According to DFT (r2SCAN), La2Co3Si5 (space group Ibam) has a nearest-neighbour Co–Si distance of 2.31 Å and a nearest-neighbour La–Si distance of 2.95 Å.
According to r2SCAN+rVV10, In(NO₃)₃·5H₂O (space group C2/c) has an electric field gradient V_zz at In of 3.76 ×10²¹ V/m², an EFG asymmetry parameter η at the In site of 0.91, a modulus of the indium nuclear quadrupole coupling e²Qq/h of 70.1 MHz and a highest nuclear quadrupole resonance frequency of indium of 10.9 MHz.
According to DFT (r2SCAN), Mg₈CuAu₂ (space group C2/m) has a volume-normalised absorption cross-section of a small spherical particle in water over 400–700 nm of 13 μm²/μm³ and a volume-normalised absorption cross-section of a small spherical particle in water over 700–1350 nm of 2.9 μm²/μm³.
According to r2SCAN+U, Ba2CeCrO6 (space group I4/mmm) has a nearest-neighbour Cr–O distance of 1.90 Å, a nearest-neighbour Ce–O distance of 2.22 Å and a nearest-neighbour Ba–O distance of 2.94 Å.
At the DFT (r2SCAN) level, La₂Pd₉In (space group Cmmm) shows a La 5d contribution to N(E_F) in states per eV per La atom of 0.32, a La 4f contribution to N(E_F) in states per eV per La atom of 0.038, a Pd 4d contribution to N(E_F) in states per eV per Pd atom of 0.35, an In 5s contribution to N(E_F) in states per eV per In atom of 0.068 and an In 5p contribution to N(E_F) in states per eV per In atom of 0.48.
According to DFT (r2SCAN), LiBa₂AgO₄ (space group P4/mmm) has an average Li Bader charge of 0.91 e, an average Ag Bader charge of 0.98 e, an average Ba Bader charge of 1.54 e and an average O Bader charge of -1.24 e.
According to r2SCAN+rVV10 shifted to the HSE06 gap, Rb₂Ag₂NpTe₄ (space group C2/m) has a refractive index at 589 nm for light polarized at 11° to a of 2.41, a refractive index n at 20° from [010] (λ = 589 nm) of 2.64 and a n(589 nm) at 22° from c of 2.71.
At the DFT (r2SCAN) level, Ra₂GdPaO₆ (space group Fm3̄m) shows an effective valence band density of states (300 K) of 2.9e+20 cm⁻³, an energy separation to the next valence band of the same spin of 0.00 eV and a splitting between the highest spin-up and highest spin-down valence states of 0.33 eV.
At the DFT (r2SCAN) level, Li2Ta2O3F6 (space group P3121) shows a nearest-neighbour Li–F distance of 1.85 Å and a nearest-neighbour Ta–O distance of 1.88 Å.
At the DFT (r2SCAN) level, Ca₅Au₂Sn (space group I4/mcm) shows a maximum ρλ over the transport axes of 41.1 ×10⁻¹⁶ Ω m².
According to DFT (r2SCAN), TiRhPdZn (space group I4̄m2) has an unscreened Drude plasma frequency ħω_p of 4.45 eV, a minimum unscreened ħω_p over polarizations of 2.24 eV, a lowest plasmon energy ħω_pl of 12.91 eV, an α_s (opaque sample) of 42 %, a visible light transmittance of a 10 nm film of 20 % and a width of the energy range where the principal components of Re ε differ in sign of 0.21 eV.
According to r2SCAN+rVV10, Tl₂PaPuSe₄ (space group P2/m) has a 6d-projected electron count per Pu site in the occupied bands of 1.9, a 5f-projected electron count per Pu site in the occupied bands of 5.5, a Pu 5f-band center vs. E_F (occupied states) of -0.94 eV, a 4p-projected electron count per Se site in the occupied bands of 4.4 and a Se 4p-band center vs. E_F (occupied states) of -3.67 eV.